Simulation summary

Compound & System & Theory & Remark & Initial-state In 1s core-level shift (CLS) from the mean In binding energy in the defect-free film [eV] & Defect-induced initial-state shift in the In 1s binding energy of the same atom [eV] \\
\hline
a-InGaO (In:Ga = 2:1) & In atom (bonded to 6 O; 2.38 Å from the defect) at an O vacancy (charge +2; the missing O was bonded to 2 In and 2 Ga; nearest metals Ga at 2.3 Å, Ga at 2.3 Å, In at 2.4 Å, In at 2.4 Å and In at 3.6 Å) & r²SCAN & not checked against measurements; a learned potential made the glass; without the cell's charged background, about 0.2 eV higher per unit of positive charge; with the core hole its sign may differ & 0.11 & 0.21 \\
a-InGaO (In:Ga = 3:1) & In atom (bonded to 6 O; 2.10 Å from the defect) at an O vacancy (charge +2; the missing O was bonded to 3 In and 1 Ga; nearest metals In at 2.1 Å, Ga at 2.4 Å, In at 2.5 Å, In at 2.7 Å and Ga at 3.3 Å) & r²SCAN & not checked against measurements; a learned potential made the glass; without the cell's charged background, about 0.2 eV higher per unit of positive charge; with the core hole its sign may differ & -0.01 & -0.05 \\